Computed values

Sb_3 cluster on monolayer MoSe2, most favorable stacked or standing-up configuration
functional: r2SCAN+rVV10
shortest Sb-Sb distance within the cluster: 2.64 Å
shortest distance to a surface Se atom: 2.69 Å
net Bader charge on the cluster: 0.13 e
net Hirshfeld spin moment on the cluster: 0.6 μB
adhesion energy against the free cluster frozen in this shape (positive if bound): 0.73 eV

a 5-atom Sb cluster on monolayer 1T-HfS2, lowest flat-lying form
functional: r2SCAN+rVV10
shortest Sb-Sb distance within the cluster: 2.68 Å
shortest distance to a surface S atom: 3.31 Å
net Bader charge on the cluster: 0.25 e
net Hirshfeld spin moment on the cluster: 0.8 μB
adhesion energy against the free cluster frozen in this shape (positive if bound): 0.84 eV